Within HISS, the (100) surface of Ag2GeSSe2 (Cmc21) (12.1 Å film) is found to have a calculated band gap E$_g$ of 2.11 eV.
Within mBEEF, Y$_2$FeRu$_3$As$_2$P$_2$ (C2) (remark: doubtful: it includes the strain energy of another functional's geometry) is found to have a formation energy of -0.90 eV atom⁻¹.
Within MACE-MPA-0 (machine-learned potential), a neutral Tl interstitial in GdTlS2 (R-3m) (28-atom cell, from the pure elements) is found to have a formation enthalpy of 1.79 eV.
Within r2SCAN+SOC, the TaCu(1 0 0) surface (P4/nmm) (11.1 Å film) is found to have a mean density of states in a window of roughly ±0.2 eV centred on E$_F$ of 0.717 states/eV per atom.
A S dopant on an O site in niobium monoxide (Pm$\bar{3}$m) (1 in 12) was studied in WC, where its mean density of states in a window of roughly ±0.4 eV centred on E$_F$ equals 0.434 states/eV per atom.
Zr$_5$AlPb$_2$ (I4/mcm) was studied in MACE-MPA-0 (machine-learned potential), where its polycrystalline shear modulus in the Voigt-Reuss-Hill approximation equals 46.69 GPa, its Hill-averaged Young's modulus equals 120.9 GPa, its elastic modulus C$_{11}$ equals 184.1 GPa, its elastic modulus C$_{12}$ equals 82.24 GPa, its elastic modulus C$_{13}$ equals 54.82 GPa and its elastic modulus C$_{33}$ equals 145.1 GPa.
the CoPt$_4$Pd(1 1 0) surface (P4/mmm) (7.7 Å film) was studied in v2-sregTM, where its mean density of states in a window of roughly ±0.2 eV centred on E$_F$ equals 1.154 states/eV per atom, its degree of spin polarisation around E$_F$ equals -13.52 % and its maximum local spin moment equals 2.168 μ_B.
Within HSE06, a sheet of HfMoSn$_2$Se$_8$ is found to have a vacuum work function of 5.74 eV.
the TiMnRhCo(1 1 0) surface (F$\bar{4}$3m) (8.4 Å film) was studied in r2SCAN (remark: doubtful), where its vacuum work function equals 4.47 eV.
Within SevenNet-0 (machine-learned potential), SrZnOTe (P6$_3$mc) (remark: without LO-TO splitting) is found to have a top zone-centre optical mode of 492 cm^-1.
In$_6$TeSe$_2$S$_{12}$ (I4/m) was studied in r2SCAN, where its volume per atom equals 25.4 Å3/atom.
A Ga dopant on a Cd site in CdHg$_3$Se$_4$ (I$\bar{4}$2m) (1 in 4) was studied in PBEsol, where its ΔE$_{sub}$ equals 0.25 eV.
Within r2SCAN, the neutral Se vacancy in Pb$_4$SeTe$_3$ (Pm) (32-atom cell) is found to have an average outward relaxation of the first-neighbor shell around the defect of -0.095 angstrom and a maximum atomic displacement in the host lattice of 0.399 angstrom.
Within HSE06, a neutral Nb vacancy (site 1 of 3) in Nb3Mo5CN7 (Pm) (32-atom cell) is found to have a mean density of states in a window of roughly ±0.4 eV centred on E$_F$ of 0.240 states/eV per atom.
Within r2SCAN, a Pd dopant on a Ge site in A15 Mo$_3$Ge (1 in 8) is found to have a ΔE$_{sub}$ of 0.74 eV.
Bi$_6$Cu$_2$SiGeSe$_{14}$ (P3) was studied in r2SCAN, where its volume per atom equals 26.6 Å3/atom.